Calculated properties

[r²SCAN] w-ZnO:Mg with Mg at 50% of cation sites, (0001) film at -1% biaxial strain, one quasi-random Zn24Mg24O48 cell (remark: not checked against measurements): √(C_33^D/ρ) = 7.33 km/s
[rev-vdW-DF2 on r2SCAN+rVV10 geometries] one H2 molecule on free-standing monolayer 1H-MoS2 with two S vacancies, one in each face and as close as they can be (remark: r2SCAN+rVV10 missed its lab check on the few such cases measured; one such state, which may not be the lowest): energy relative to the free gas (dissociated and chemisorbed) = -0.61 eV